First-principles data

non-crystalline sp² BN, reaction B-N + HF → B-F + H-N of one molecule with one B-N bond, for one representative 1.42 Å B–N bond, attacked B coordinated by 3 N, leaving N by 3 B, at 102° and 115° to the breaking bond by r2SCAN+rVV10 (remark: this method missed its lab check on reaction energies; the glass is a bond-switching model; the molecule splits at another bond first; the attacked bond doesn't fully break) -> reaction Gibbs energy at 25 °C and 1 bar partial pressure of each gas -0.26 eV, reaction Gibbs energy at 400 °C and 1 bar partial pressure of each gas 0.35 eV, reaction Gibbs energy at 900 °C and 1 bar partial pressure of each gas 1.14 eV
amorphous hydrogenated silicon carbide (a-SiC:H) containing 42 at.% hydrogen (Si40C44H60 model), reaction Si-C + HF → Si-F + H-C of one molecule with one Si-C bond, attack at Si in 4-fold C coordination, breaking a typical 1.92 Å bond to C, which has 2 H and 2 Si nearest neighbors and bond angles of 103°, 109° and 120° with that bond by r2SCAN+rVV10 (remark: this method missed its lab check on reaction energies; the glass is a bond-switching model) -> reaction Gibbs energy at 25 °C and 1 bar partial pressure of each gas 0.42 eV, reaction Gibbs energy at 400 °C and 1 bar partial pressure of each gas 1.00 eV, reaction Gibbs energy at 900 °C and 1 bar partial pressure of each gas 1.77 eV
OSG network (SiCOH) of composition Si22C22O33H66 with as many CH3 groups as silicon atoms, reaction Si-O + HF → Si-F + H-O of one molecule with one Si-O bond, one bond chosen for a low TS, 1.64 Å long, coordination 2 O + 2 C at the attacked Si and 2 Si at the leaving O, angle at that O 137° by r2SCAN+rVV10 (remark: this method missed its lab check on reaction energies; the glass is a bond-switching model) -> reaction Gibbs energy at 25 °C and 1 bar partial pressure of each gas 0.20 eV, reaction Gibbs energy at 400 °C and 1 bar partial pressure of each gas 0.75 eV, reaction Gibbs energy at 900 °C and 1 bar partial pressure of each gas 1.44 eV
porous OSG (SiCOH) network of composition Si27C18O45H54 with three Si atoms for every two methyl groups, reaction Si-CH3 + HCl → Si-Cl + CH4 of one molecule with one Si-CH3 bond, at one 1.84 Å bond picked for a low transition state, with the attacked Si bonded to O at 1.62, O at 1.62, O at 1.63 and C at 1.84 Å, and the leaving C to 3 H and 1 Si at angles of 111°, 111° and 112° to the bond by r2SCAN+rVV10 (remark: this method missed its lab check on reaction energies; the glass is a bond-switching model) -> Gibbs energy of reaction Δ_rG (25 °C, by-product as a free gas, all partial pressures 1 bar) -0.96 eV, Gibbs energy of reaction Δ_rG (400 °C, by-product as a free gas, all partial pressures 1 bar) -0.90 eV, Gibbs energy of reaction Δ_rG (900 °C, by-product as a free gas, all partial pressures 1 bar) -0.79 eV
amorphous Ga2O3, reaction Ga-O + H2O → Ga-OH + H-O of one molecule with one Ga-O bond, at one 1.89 Å bond picked for a low transition state, with the attacked Ga bonded to 5 O, and the leaving O to 3 Ga at angles of 103° and 118° to the bond by r2SCAN+rVV10 (remark: this method missed its lab check on reaction energies; a learned potential made the glass; other bonds change too; the search is unsure in glasses with a metal) -> reaction Gibbs energy at 25 °C and 1 bar partial pressure of each gas -0.14 eV, reaction Gibbs energy at 400 °C and 1 bar partial pressure of each gas 0.52 eV, reaction Gibbs energy at 900 °C and 1 bar partial pressure of each gas 1.37 eV
amorphous SiCN:H with a hydrogen content of 21 at.% (simulation cell Si46N32C26H28), reaction Si-N + NH3 → Si-NH2 + H-N of one molecule with one Si-N bond, at a single typical bond 1.73 Å long, where the attacked Si has 1 Si–H, 2 Si–N and 1 Si–C bonds and the leaving N has 3 N–Si bonds, the reacting one at 123° and 126° to the others by r2SCAN+rVV10 (remark: this method missed its lab check on reaction energies; the glass is a bond-switching model; other bonds change too; this glass's gap and easiest reactions may be those of defects; the attacked bond doesn't fully break) -> reaction Gibbs energy at 25 °C and 1 bar partial pressure of each gas 2.32 eV, reaction Gibbs energy at 400 °C and 1 bar partial pressure of each gas 3.01 eV, reaction Gibbs energy at 900 °C and 1 bar partial pressure of each gas 3.91 eV
Si32C16O48H32 supercell representing OSG (SiCOH) with one CH2 bridge per three oxygen bridges, reaction Si-O + NH3 → Si-NH2 + H-O of one molecule with one Si-O bond, one typical bond, r = 1.64 Å, θ(Si–O–Si) = 131°, nearest neighbors of attacked Si: 2 O and 2 C, of leaving O: 2 Si by r2SCAN+rVV10 (remark: this method missed its lab check on reaction energies; the glass is a bond-switching model; other bonds change too) -> reaction Gibbs energy at 25 °C and 1 bar partial pressure of each gas 2.00 eV, reaction Gibbs energy at 400 °C and 1 bar partial pressure of each gas 2.64 eV, reaction Gibbs energy at 900 °C and 1 bar partial pressure of each gas 3.43 eV
amorphous SiBCN with 8% H (modelled as Si28B24N54C8H10), reaction Si-C + H2O → Si-OH + H-C of one molecule with one Si-C bond, at one 1.97 Å bond picked for a low product, with the attacked Si bonded to 3 N and 1 C, and the leaving C to 4 Si at angles of 94°, 115° and 116° to the bond by r2SCAN+rVV10 (remark: this method missed its lab check on reaction energies; the glass is a bond-switching model; other bonds change too; this glass's gap and easiest reactions may be those of defects; the molecule splits at another bond first) -> reaction Gibbs energy at 25 °C and 1 bar partial pressure of each gas -0.98 eV, reaction Gibbs energy at 400 °C and 1 bar partial pressure of each gas -0.32 eV, reaction Gibbs energy at 900 °C and 1 bar partial pressure of each gas 0.53 eV
glassy MgAl2O4, reaction Mg-O + H2O → Mg-OH + H-O of one molecule with one Mg-O bond, at one 2.14 Å bond picked for a low product, with the attacked Mg bonded to 5 O, and the leaving O to 2 Al and 2 Mg at angles of 106°, 116° and 130° to the bond by r2SCAN+rVV10 (remark: this method missed its lab check on reaction energies; a learned potential made the glass; other bonds change too; the search is unsure in glasses with a metal; includes a lasting rearrangement of the glass) -> reaction Gibbs energy at 25 °C and 1 bar partial pressure of each gas -0.41 eV, reaction Gibbs energy at 400 °C and 1 bar partial pressure of each gas 0.23 eV, reaction Gibbs energy at 900 °C and 1 bar partial pressure of each gas 1.04 eV
glassy Si3N4, reaction Si-N + NH3 → Si-NH2 + H-N of one molecule with one Si-N bond, for one representative 1.74 Å Si–N bond, attacked Si coordinated by 4 N, leaving N by 3 Si, at 118° and 124° to the breaking bond by r2SCAN+rVV10 (remark: this method missed its lab check on reaction energies; a learned potential made the glass; other bonds change too; the attacked bond doesn't fully break) -> reaction Gibbs energy at 25 °C and 1 bar partial pressure of each gas 3.15 eV, reaction Gibbs energy at 400 °C and 1 bar partial pressure of each gas 3.83 eV, reaction Gibbs energy at 900 °C and 1 bar partial pressure of each gas 4.72 eV
glassy Y2Si2O7, reaction Y-O + H2O → Y-OH + H-O of one molecule with one Y-O bond, for a single typical 2.19 Å bond, target Y 7-fold coordinated by O, leaving O attached to 1 Si and 2 Y at 108° and 141° to the bond by r2SCAN+rVV10 (remark: this method missed its lab check on reaction energies; a learned potential made the glass; other bonds change too; the search is unsure in glasses with a metal; the attacked bond doesn't fully break) -> reaction Gibbs energy at 25 °C and 1 bar partial pressure of each gas 0.80 eV, reaction Gibbs energy at 400 °C and 1 bar partial pressure of each gas 1.45 eV, reaction Gibbs energy at 900 °C and 1 bar partial pressure of each gas 2.28 eV
amorphous SiN:H containing 20 at.% hydrogen (modeled as Si44N62H26), reaction Si-N + HBr → Si-Br + H-N of one molecule with one Si-N bond, at one 1.79 Å bond picked for a low product and as typical, with the attacked Si bonded to 1 H and 3 N, and the leaving N to 1 H and 2 Si at angles of 109° and 136° to the bond by r2SCAN+rVV10 (remark: this method missed its lab check on reaction energies; the glass is a bond-switching model; the molecule falls apart with no barrier; includes a lasting rearrangement of the glass) -> reaction Gibbs energy at 25 °C and 1 bar partial pressure of each gas -0.63 eV, reaction Gibbs energy at 400 °C and 1 bar partial pressure of each gas -0.05 eV, reaction Gibbs energy at 900 °C and 1 bar partial pressure of each gas 0.70 eV
glassy ZrSiO4, reaction Zr-O + H2O → Zr-OH + H-O of one molecule with one Zr-O bond, scission of one typical 1.99 Å bond, first shell of attacked Zr: 8 O, of departing O: 1 Si + 1 Zr, O-centered angle involving this bond 160° by r2SCAN+rVV10 (remark: this method missed its lab check on reaction energies; a learned potential made the glass; other bonds change too; the search is unsure in glasses with a metal; the attacked bond doesn't fully break) -> reaction Gibbs energy at 25 °C and 1 bar partial pressure of each gas 1.35 eV, reaction Gibbs energy at 400 °C and 1 bar partial pressure of each gas 2.00 eV, reaction Gibbs energy at 900 °C and 1 bar partial pressure of each gas 2.85 eV
glassy Al2SiO5, reaction Al-O + H2O → Al-OH + H-O of one molecule with one Al-O bond, one scissile bond of 1.92 Å selected for a low-lying transition state, with 5 O around the target Al and 3 Al around the leaving O, whose other bonds are at 124° and 127° to it by r2SCAN+rVV10 (remark: this method missed its lab check on reaction energies; a learned potential made the glass; other bonds change too; the search is unsure in glasses with a metal) -> reaction Gibbs energy at 25 °C and 1 bar partial pressure of each gas -0.83 eV, reaction Gibbs energy at 400 °C and 1 bar partial pressure of each gas -0.16 eV, reaction Gibbs energy at 900 °C and 1 bar partial pressure of each gas 0.70 eV
glassy GeSe2, reaction Se-Se + HF → Se-F + H-Se of one molecule with one Se-Se bond, at one 2.31 Å bond picked as typical, with the attacked Se bonded to 1 Se and 1 Ge, and the leaving Se to 1 Se and 1 Ge at an angle of 100° to the bond by r2SCAN+rVV10 (remark: this method missed its lab check on reaction energies; a learned potential made the glass; the attacked bond doesn't fully break) -> reaction Gibbs energy at 25 °C and 1 bar partial pressure of each gas 2.06 eV, reaction Gibbs energy at 400 °C and 1 bar partial pressure of each gas 2.57 eV, reaction Gibbs energy at 900 °C and 1 bar partial pressure of each gas 3.20 eV
a-SiOCN (11 at.% H, Si40O40N18C10H14 supercell), reaction Si-N + HCl → Si-Cl + H-N of one molecule with one Si-N bond, one 1.72 Å Si-N bond singled out for a low TS, attacked Si center bearing 1 O and 3 N, outgoing N attached to 1 H and 2 Si with its other bonds 116° and 116° from the one that breaks by r2SCAN+rVV10 (remark: this method missed its lab check on reaction energies; the glass is a bond-switching model; the attacked bond doesn't fully break) -> reaction Gibbs energy at 25 °C and 1 bar partial pressure of each gas 0.07 eV, reaction Gibbs energy at 400 °C and 1 bar partial pressure of each gas 0.65 eV, reaction Gibbs energy at 900 °C and 1 bar partial pressure of each gas 1.41 eV